Calculations on tetragonal CuZr2 (space group I4/mcm) with GGA-PBEsol yield a density of states within about 0.2 eV of the Fermi energy of 1.272 states/eV per atom. Calculations on orthorhombic AlGaPSb (space group Pmm2) with PET-MAD-S 1.6 (machine-learned potential) yield an atomic volume of 25 Å³ per atom. Calculations on a sheet of Si3H (+1% biaxial strain in its plane) with DFT-LDA (remark: without LO-TO splitting) yield a highest Γ-point phonon frequency of 2100 cm⁻¹. With GGA-PBEsol, we obtain for orthorhombic HfSe4Zr (space group Cmmm) (on the lattice of HfTiSe4) a density of states within about 0.2 eV of the Fermi energy of 0.106 states/eV per atom.